a-GaZnO (Ga:Zn = 5:1), O atom (bonded to 3 Ga; 3.01 Å from the defect) at interstitial H (charge +1; as a hydroxyl; nearest metals Ga at 2.4 Å, Ga at 2.4 Å, Ga at 2.4 Å, Ga at 2.5 Å and Ga at 2.9 Å); HSE06 on r2SCAN geometries (remark: such values missed their lab check; a learned potential made the glass); nuclear quadrupole coupling constant C_Q of ¹⁷O 5.75 MHz
Ga$_2$O$_3$ (amorphous), O atom (bonded to 3 Ga at 1.90 to 2.04 Å), non-defective cell, melt-quench realization 8; LAK on r2SCAN geometries (remark: such values missed their lab check; a learned potential made the glass); nuclear quadrupole coupling constant C_Q of ¹⁷O -3.87 MHz
a-GaZnO (Ga:Zn = 1:2), O atom (bonded to 1 Ga and 3 Zn; 3.24 Å from the defect) at an O vacancy holding one H (charge +1; as H on metal; the missing O was bonded to 1 Ga and 3 Zn; nearest metals Ga at 1.8 Å, Zn at 2.3 Å, Zn at 2.4 Å, Zn at 2.5 Å and Zn at 3.6 Å); r²SCAN (remark: such values missed their lab check; a learned potential made the glass); nuclear quadrupole coupling constant C_Q of ¹⁷O 2.72 MHz; asymmetry parameter of the nuclear quadrupole interaction 0.64
a-GaZnO (Ga:Zn = 1:1), O atom (bonded to 2 Ga and 1 Zn; to 1 Ga and 2 Zn without the defect; 3.74 Å from the defect) at interstitial H (charge -1; as a hydroxyl; nearest metals Zn at 2.4 Å, Ga at 2.5 Å, Ga at 2.6 Å, Zn at 2.7 Å and Ga at 3.0 Å); HSE06 on r2SCAN geometries (remark: such values missed their lab check; a learned potential made the glass; metals trap two of the electrons; includes a lasting rearrangement of the glass); nuclear quadrupole coupling constant C_Q of ¹⁷O 3.38 MHz
InGaZnO$_4$ (amorphous), O atom (bonded to 3 In and 1 Ga; 3.38 Å from the defect) at an O vacancy holding one H (charge -1; as H on metal; the missing O was bonded to 1 In, 2 Ga and 1 Zn; nearest metals Ga at 1.5 Å, Zn at 1.7 Å, In at 2.4 Å, Ga at 2.5 Å and Ga at 2.9 Å); HSE06 on r2SCAN geometries (remark: such values missed their lab check; a learned potential made the glass; it may ionize in a larger cell; metals trap two of the electrons, and in HSE06 such forms are almost never as stable as charge +1); nuclear quadrupole coupling constant C_Q of ¹⁷O 2.91 MHz
amorphous In-Ga-Zn oxide (In:Ga:Zn = 2:3:1), O atom (bonded to 2 Ga and 1 Zn; 3.60 Å from the defect) at interstitial H (charge -1; as H on metal; nearest metals Ga at 1.5 Å, Ga at 2.5 Å, Ga at 2.7 Å, In at 2.9 Å and In at 3.2 Å); LAK on r2SCAN geometries (remark: such values missed their lab check; a learned potential made the glass; usually not the lowest form at this charge); nuclear quadrupole coupling constant C_Q of ¹⁷O 4.28 MHz
amorphous In-Ga-Zn oxide (In:Ga:Zn = 3:1:1), O atom (bonded to 1 In, 1 Ga and 2 Zn; to 1 In, 1 Ga and 1 Zn without the defect; 3.18 Å from the defect) at interstitial H (charge +1; as a hydroxyl; nearest metals Ga at 2.4 Å, In at 2.6 Å, In at 2.7 Å, Zn at 2.8 Å and In at 3.0 Å); HSE06 on r2SCAN geometries (remark: such values missed their lab check; a learned potential made the glass); nuclear quadrupole coupling constant C_Q of ¹⁷O -4.07 MHz
amorphous 3:2:1 indium-gallium-zinc oxide, O atom (bonded to 1 In, 1 Ga and 1 Zn; 3.02 Å from the defect) at an O vacancy (charge 0; the missing O was bonded to 3 In and 1 Zn; nearest metals In at 1.9 Å, Zn at 1.9 Å, In at 2.1 Å, In at 3.2 Å and Zn at 3.5 Å); HSE06 on r2SCAN geometries (remark: such values missed their lab check; a learned potential made the glass; it may ionize in a larger cell); nuclear quadrupole coupling constant C_Q of ¹⁷O 4.15 MHz